Calculated properties

HfSnS4 [No. 11], atomically thin sheet, 2 ML | DFT-PBEsol | E_vac − E_CBM: 5.26 eV
Na2ZrCl6 [R-3], sheet, 3 layers | r2SCAN+D3(BJ) | E_vac − E_CBM: 4.26 eV